Computed values

formula & space group & theory & θ$_D$ from elastic constants [K] \\
\hline
CaGa$_2$SiP$_3$N & #8 & SevenNet-0 (machine-learned potential) & 311.5 \\
LaBiO$_2$Te & #107 & GGA-PBEsol & 245.9 \\